vdW-DF3-opt2 gives In2AsSb in R3m (remark: doubtful: it includes the strain energy of another functional's geometry) a formation energy of -0.1 eV/atom. HSE predicts that CaZnOS in P63mc has a formation energy of -2.0 eV/atom. HSE predicts that the Ba-Ca-Zn-Cd compound BaCaZnCd in F-43m (remark: doubtful: it includes the strain energy of another functional's geometry) has a formation energy of -0.2 eV/atom. MS2 predicts that KIrSe2 in P-3m1 (remark: doubtful: it includes the strain energy of another functional's geometry) has a formation energy of -0.6 eV/atom. DFT-LDA gives Ag2N2C2SO in Pm (remark: doubtful: it includes the strain energy of another functional's geometry) a formation energy of 0.0 eV/atom. vdW-DF-cx predicts that iridium platinum silicide (IrPtSi2) in Pmc2_1 has a formation energy of -0.7 eV/atom. SCAN gives NaSbTe2 in P4mm (remark: doubtful: it includes the strain energy of another functional's geometry) a formation energy of -0.5 eV/atom. GGA-PBEsol gives the Ag-Cu-Zn compound Ag2CuZn in P4mm a formation energy of 0.0 eV/atom. rSCAN gives NbRu2In in Fm-3m (remark: doubtful: it includes the strain energy of another functional's geometry) a formation energy of -0.4 eV/atom. HSE gives molybdenum copper boride (Mo2CuB2) in Immm (remark: doubtful: it includes the strain energy of another functional's geometry) a formation energy of -0.3 eV/atom. r²SCAN predicts that beryllium cadmium mercury telluride (BeCdHgTe3) in Cm has a formation energy of -0.4 eV/atom. r²SCAN+rVV10 predicts that ScIn2SbTe6 in Pm has a formation energy of -0.6 eV/atom.